monoclinic-phase HfO₂(1̄11) without adsorbates, one impact of a neutral 50 eV Ar atom, incidence at 75° to the normal, projectile path 1.67 Å from Hf 0.9 Å under the surface top and 1.94 Å from O 0.4 Å under the surface top, 0 K slab, depths from the highest atom of the host, negative above it by r2SCAN molecular dynamics (remark: one trajectory, not a mean) => increase in potential energy at t = 25.9 fs 0.06 eV, increase in potential energy at t = 30.1 fs 0.02 eV, increase in potential energy at t = 55.3 fs 1.90 eV, increase in potential energy at t = 61.4 fs 5.82 eV, increase in potential energy at t = 77.2 fs 2.17 eV, increase in potential energy at t = 107.4 fs 1.77 eV
α-cristobalite SiO2(101) with 4.9 Cl per nm², one impact of a neutral 25 eV Ar atom, incident along the normal, on a line that passes 1.52 Å from Cl 1.5 Å above the top and 1.48 Å from Si 0.5 Å below the top, slab at 0 K, depths below the host's highest atom, negative above it by r2SCAN molecular dynamics (remark: one trajectory, not a mean) => increase in potential energy at t = 1.2 fs -0.01 eV, increase in potential energy at t = 7.1 fs 0.07 eV, increase in potential energy at t = 13 fs 0.78 eV, increase in potential energy at t = 19 fs 3.54 eV, increase in potential energy at t = 25.3 fs 7.01 eV, increase in potential energy at t = 26.7 fs 7.12 eV
Si₀.₅Ge₀.₅(100)-(2×1):Cl surface with one Cl bonded to each dimer atom, one impact of a neutral 15 eV Ar atom, impact along the surface normal, aimed at 0.1 Å from the centre of the broadest gap between the top-lying atoms, b = 1.85 Å relative to Ge 1.2 Å below the top and b = 0.23 Å relative to Ge 2.5 Å below the top, slab at 0 K, depths from the host's highest atom, sign negative above it by r2SCAN molecular dynamics (remark: one trajectory, not a mean) => increase in potential energy at t = 245.1 fs 8.46 eV, increase in potential energy at t = 287.1 fs 7.14 eV, increase in potential energy at t = 371.1 fs 7.13 eV
bare Si(100), with buckled dimers (p(2×2)), one impact of a neutral 25 eV Ne atom, incident along the normal, on a line that passes 1.79 Å from Si at the top and 0.84 Å from Si 1.4 Å below the top, slab at 0 K, depths below the host's highest atom, negative above it by r2SCAN molecular dynamics (remark: one trajectory, not a mean) => increase in potential energy at t = 208.4 fs 14.63 eV, increase in potential energy at t = 544.4 fs 7.24 eV